Simulation summary

DFT-r2SCAN run on diamond cubic Si in Fd-3m, cubic, complex of an interstitial F atom and an interstitial C atom, charge -1, Cs symmetry, local vibrational mode: the highest of 3 found about its light atoms (remark: further local modes may be missing) finished: fraction of the mode's kinetic energy localized on the defect's C atom = 0.83, fractional contribution to the mode kinetic energy from a Si neighbour 1.81 Å away from the C of the defect = 0.09, fractional contribution to the mode kinetic energy from a Si neighbour 1.66 Å away from the F of the defect = 0.05, fractional contribution to the mode kinetic energy from a Si neighbour 1.82 Å away from the C of the defect = 0.03, angle between ⟨111⟩ and the displacement of the defect C atom = 6 °
DFT-r2SCAN run on 4H-SiC, complex of a Mg atom occupying a Si lattice site and a C-on-Si antisite, 4H polytype, charge 0, C1 but nearly Cs symmetry, local vibrational mode: the 4th highest of 4, mostly of atoms other than the defect's C, in a phonon gap (remark: the ground state's spin is unsure) finished: modal kinetic energy fraction (one C at 1.42 Å from the defect C) = 0.33, fractional contribution to the mode's kinetic energy from one C neighbor 1.56 Å from the defect C (top contributor of 2 such neighbors) = 0.10, kinetic energy fraction of the mode localized on a C atom near the defect = 0.09, kinetic energy distribution (KED) fraction of the mode for C at 1.56 Å from the defect C (lower-share atom of 2) = 0.07, fraction of the mode's kinetic energy localized on the defect's C atom = 0.06